DFT results

Task: estimate the revTPSS result for NiCo3GeSi3 (space group R3).
Answer: near-Fermi-level density of states (DOS, window half-width ≈ 0.2 eV) 0.391 states/eV per atom

Task: estimate the r²SCAN result for CrWN2 (chromium tungsten nitride) (space group Pmm2) (under uniaxial strain of -1% in the [010] direction).
Answer: near-Fermi-level density of states (DOS, window half-width ≈ 0.2 eV) 0.618 states/eV per atom, average Fermi velocity 3.334 10⁵ m/s, E(ε) − E(0) 2.025 meV/atom and σ_uniaxial (tensile > 0) -6.794 GPa

Task: estimate the GGA-PBEsol result for a free-standing 2D crystal of SbNbTe4.
Answer: near-Fermi-level density of states (DOS, window half-width ≈ 0.2 eV) 0.587 states/eV per atom

Q: What does GGA-PBE give for layered LiNiO2 (space group R-3m)?
A: The near-Fermi-level density of states (DOS, window half-width ≈ 0.2 eV) is 0.592 states/eV per atom, the average Fermi velocity is 1.638 10⁵ m/s, the spin polarization near the Fermi level is 100 % and the largest local magnetic moment (spin contribution) is 0.789 Bohr magnetons.

Task: estimate the GGA-PBEsol result for Pb2CGe (space group Cm).
Answer: near-Fermi-level density of states (DOS, window half-width ≈ 0.2 eV) 0.166 states/eV per atom

Task: estimate the WC result for Cs2TlNiF6 (cesium thallium nickel fluoride) (space group Fm-3m).
Answer: near-Fermi-level density of states (DOS, window half-width ≈ 0.2 eV) 0.219 states/eV per atom, spin polarization near the Fermi level 99.98 % and largest local magnetic moment (spin contribution) 0.972 Bohr magnetons

Q: What does PW91 give for intermetallic MnFe2Ni3 (space group P2/m) (biaxial ε_∥ = +3%, (001) plane)?
A: The near-Fermi-level density of states (DOS, window half-width ≈ 0.2 eV) is 0.719 states/eV per atom, the spin polarization near the Fermi level is -37.44 % and the largest local magnetic moment (spin contribution) is 3.240 Bohr magnetons.

Task: estimate the LAK result for ZrHf3CN3 (space group Pmm2).
Answer: near-Fermi-level density of states (DOS, window half-width ≈ 0.2 eV) 0.274 states/eV per atom